Computed values

Calculations on Au2Zn in Cmc21 with r2SCAN meta-GGA yield a N(E) within ~0.2 eV of EF of 0.268 states/eV per atom, a direction-averaged Drude plasma frequency of 6.976 eV and an orientation-averaged ρλ product of 11.89 10⁻¹⁶ Ω m². With PET-OMat-S (machine-learned potential), we obtain for the Ta-W-Pd compound TaWPd6 in Cmmm, orthorhombic an enthalpy of formation of -0.26 eV per atom. Calculations on RbKCaSnO4 in P2/m (+1.5% biaxial strain in the (001) plane) with r2SCAN meta-GGA (remark: without LO-TO splitting) yield a highest Γ-point phonon frequency of 523 cm-1. With PET-OMAD-S (machine-learned potential), we obtain for Na2YGaS4 in I-4 (remark: doubtful: it relaxed to a cell whose proportions differ from the given one's by over 8%) an enthalpy of formation of -1.26 eV per atom.